Computed values

Crystal  Symmetry  Case  Functional  Remark  Result
single Ca atom on freestanding h-BN monolayer with a 21.8° tilt grain boundary of pentagon-heptagon (5-7) pairs containing N-N bonds  -  -  rev-vdW-DF2 on r2SCAN+rVV10 geometries  the same calculation in r2SCAN+rVV10 missed its lab check  binding energy (at its deepest site, against the free atom, positive if bound) 2.07 eV; energy relative to the free atom (at the transition state for passing through) 2.00 eV; energy relative to an adatom on the pristine sheet (at its deepest site) -1.87 eV; energy relative to an adatom on the pristine sheet (at the transition state for passing through) 2.21 eV
a-HfO2 slab with 6.7 surface OH per nm²  -  reaction [C4H9S]* + HfCp2Cl2 → Cl* + [C4H9S]Hf(C5H5)2Cl (HfCp2Cl2 = dichlorobis(cyclopentadienyl)hafnium) at a full inhibitor layer of butanethiol (bound by BuSH + OH* → C4H9S* + H2O; 3.3 per nm²), less one molecule per cell,, 1.19 nm² cell  HSE06-D3(BJ)//r2SCAN+rVV10  not checked against measurements; in the adsorbed product the ligand only bridges to the surface; one patch of a glass that a learned potential made  reaction energy (from the separated reactants to the adsorbed products) -0.47 eV
a-In–Ga–Zn–O with cation ratio In:Ga:Zn = 1:2:1  -  Zn atom (bonded to 4 O at 1.90 to 2.08 Å), defect-free, quenched sample 1  LAK on r2SCAN geometries  such values missed their lab check; a learned potential made the glass  quadrupole coupling C_Q of ⁶⁷Zn -21.9 MHz
Co(CH2CHCH2)(CO)2 adsorbed on Si-terminated CoSi2(111)  -  -  rev-vdW-DF2  some starts fell apart, so it may be short-lived  net Bader charge on the adsorbate -1.36 e; work function change on adsorption (one adsorbate per 1.12 nm²) -0.44 eV; highest harmonic wavenumber of the adsorbate 3117 cm-1
alpha-cristobalite SiO2 (101) surface, single silanol coverage 4.9 /nm²  -  reaction O-Ru(EtCp)* + H2O → O-Ru(OH)* + EtCpH (co-reactant's ligand exchange; following O-H* + Ru(EtCp)(dmpd) → O-Ru(EtCp)* + Hdmpd; the grafted Ru is bonded to one O and one OH of the surface; dmpd = 2,4-dimethylpentadienyl), 1.63 nm² cell  r2SCAN+rVV10  not checked against measurements  adsorption energy before reaction (negative if bound) -0.95 eV; reaction energy (from the separated reactants to the separated products) 2.87 eV; reaction energy (from the separated reactants to the adsorbed products, before desorption) -0.17 eV; desorption energy of the gaseous product 3.04 eV
a-In–Ga–Zn–O with cation ratio In:Ga:Zn = 5:1:3  -  O atom (bonded to 2 In and 2 Zn at 1.96 to 2.28 Å), defect-free, quenched sample 3  LAK on r2SCAN geometries  such values missed their lab check; a learned potential made the glass; the sign means little, as η is near 1  quadrupole coupling C_Q of ¹⁷O 1.65 MHz
aqueous conversion of [Co(H3SiO4)2(H2O)4] (octahedral, quartet, ligand bound by 2 O, protonated at O ×6) to [Co(H3SiO4)2(H2O)3] (trigonal bipyramidal, quartet, ligand bound by 2 O, protonated at O ×6)  -  balanced by liquid water; ligand, in any protonation state: silicate  PBE0-D3(BJ)/SMD//B3LYP-D4 with no outer waters  not checked against measurements  standard Gibbs energy change at 25 °C -4.1 kJ/mol
clean TiN(100)  -  reaction MoCl5 → MoCl4* + Cl* at a full inhibitor layer of pivalic acid (bound by tBuCOOH → C5H9O2* + ½ H2; 3.9 per nm²), 1.78 nm² cell  optB88-vdW//r2SCAN+rVV10  not checked against measurements; an unconfirmed saddle; the adsorbed precursor is ionized, so this holds only at about one per cell; the reference layer relaxed to a lower form  activation barrier (from the adsorbed state) 1.72 eV
clean NiAl(110)  -  surface Al atom (bonded to 6 Ni and 4 Al, and to O of the adsorbate; 0.1 Å above the adsorbate-free surface's top heavy atom; one of 2 alike) beside reacted CO2 (split into O (on Al and Ni) and CO (on Ni)), coverage 1.08 per nm²  r2SCAN+rVV10  other products may be lower  shortest bond length Al-Ni 2.48 Å; longest bond length Al-Ni 2.64 Å; shortest bond length Al-Al 2.84 Å; longest bond length Al-Al 2.96 Å; bond length Al-O (to the adsorbate) 1.80 Å
non-crystalline InGaZnO4 formed by cooling at 3 kelvin per picosecond  -  O atom (bonded to 1 Ga and 2 Zn; 3.03 Å from the defect) at an O vacancy holding one H (charge -1; as H on metal; the missing O was bonded to 2 In and 1 Ga; nearest metals Ga at 1.5 Å, In at 1.8 Å, In at 2.3 Å, Zn at 3.1 Å and Zn at 3.2 Å)  r²SCAN  such values missed their lab check; a learned potential made the glass; it may ionize in a larger cell; metals trap two of the electrons, and in HSE06 such forms are almost never as stable as charge +1  quadrupole coupling C_Q of ¹⁷O 5.39 MHz; field-gradient asymmetry η 0.51
CH2CHOH on the (110) surface of molybdenum  -  -  detailed balance with unit sticking on optB88-vdW//rev-vdW-DF2  the same calculation in rev-vdW-DF2 missed its lab check on binding energies  log10 of the desorption rate constant in s⁻¹ (200 °C) -0.8; log10 of the desorption rate constant in s⁻¹ (300 °C) 2.4; log10 of the desorption rate constant in s⁻¹ (400 °C) 4.7
Pt2Al  Pnma, no. 62  r2SCAN structure, axes b < a < c  LAK  -  product ρλ of resistivity and mean free path (constant mean free path, along a) 23.7 ×10⁻¹⁶ Ω m²; product ρλ of resistivity and mean free path (constant mean free path, along b) 14.6 ×10⁻¹⁶ Ω m²; product ρλ of resistivity and mean free path (constant mean free path, along c) 12.3 ×10⁻¹⁶ Ω m²; product ρλ of resistivity and mean free path (constant mean free path, from the conductivity's mean over directions) 15.7 ×10⁻¹⁶ Ω m²
oxygen-deficient Al-doped rutile TiO2 (2 Ti-site Al and 1 O vacancy in 16 f.u.)  -  lowest arrangement found, (110) film clamped to the lattice of SnO2, space group P1, the ideal rutile cell's axes a ≤ b, single domain at 0 K and fixed strain  GGA-PBEsol  the same calculation in r2SCAN+rVV10 missed its lab check; the rutile cell can't hold a distortion that may lower it; for one orientation of the dopants; the cell is polar, so this may be a frozen ferroelectric's response; undoped rutile TiO2 comes out much too soft  lowest principal static permittivity 37.0; middle principal static permittivity 44.0; highest principal static permittivity 84.0
diamond-cubic Ge  Fd-3m  O on Ge's site, charge -1, 1 unpaired electron, O relaxed off the site, like an interstitial beside a vacancy, no free-carrier scattering  PBEsol (partly with r2SCAN force constants) + T-matrix and Boltzmann transport  the same calculation in r2SCAN missed its lab check on dopants that give free carriers; leaves out scattering by the defect's spin or reorientation; from a small supercell, whose images affect the defect strongly; the host's gap nearly or wholly closes in this functional; rough, as an atom is too loosely held to be harmonic; the force constants are rough; sensitive to a small gap between the defect's levels  lattice thermal conductivity at 300 K (1e17 defects/cm³) 49.6 W/(m K); lattice thermal conductivity at 300 K (1e18 defects/cm³) 47.5 W/(m K); lattice thermal conductivity at 300 K (1e19 defects/cm³) 36.7 W/(m K); lattice thermal conductivity at 300 K (1e20 defects/cm³) 17.6 W/(m K)
dissociation of adsorbed Al(N(CH3)2)2Br into adsorbed Al(N(CH3)2)2 and Br on Al-terminated Al3Ta(110)  -  -  harmonic transition-state theory on RPBE//rev-vdW-DF2  -  log10 of the forward rate constant in s⁻¹ (200 °C) 8.9; log10 of the forward rate constant in s⁻¹ (300 °C) 9.6; log10 of the forward rate constant in s⁻¹ (400 °C) 10.1; log10 of the backward rate constant in s⁻¹ (300 °C, per site at unit coverages) 11.1; log10 of the reaction probability per collision from the gas (300 °C) 0.0
a-In–Ga–Zn–O with cation ratio In:Ga:Zn = 4:2:3  -  O atom (bonded to 1 In, 1 Ga and 2 Zn at 1.91 to 2.33 Å), defect-free, quenched sample 4  r2SCAN with semicore states  such values missed their lab check; a learned potential made the glass; the sign means little, as η is near 1  quadrupole coupling C_Q of ¹⁷O -2.32 MHz